DFT results

Q: What does DFT-HSE06 give for Pt at an interstitial site in alpha-GaN (charge +1, spin 1/2, about C1 symmetry, nucleus: Ga with 4 N at 1.89 to 2.05 Å and 1 Pt at 2.48 Å, 2.48 Å from the atom with the most spin) (remark: the isotropic part lacks core polarization)?
A: The principal ⁶⁹Ga hyperfine value (smallest in size) is -92.6 MHz, the principal ⁶⁹Ga hyperfine value (middle in size) is -97.5 MHz and the principal ⁶⁹Ga hyperfine value (largest in size) is -103 MHz.

Task: estimate the DFT-HSE06 result for a Ca dopant on a Ga site in beta-Ga2O3 (charge 0, spin 1/2, on the Ga site with 6 O at a mean 2.00 Å, about C1 symmetry, nucleus: Ga with 6 O at 1.94 to 2.07 Å, 2.07 Å from the atom with the most spin) (remark: the isotropic part lacks core polarization).
Answer: principal ⁶⁹Ga hyperfine value (smallest in size) -43.2 MHz, principal ⁶⁹Ga hyperfine value (middle in size) -43.9 MHz and principal ⁶⁹Ga hyperfine value (largest in size) -45.1 MHz